DFT results

A neutral Hg vacancy in Cu2HgSnS2Te2 (space group C2) (32-atom cell) was studied in DFT-PBEsol, where its density of states within about 0.4 eV of the Fermi level equals 0.381 states/eV per atom. A neutral vacant Ag site (site 5 of 7) in ZnAg14Au (space group Amm2) (periodic cell with 32 atoms) was studied in DFT-PBEsol, where its density of states within about 0.4 eV of the Fermi level equals 0.244 states/eV per atom.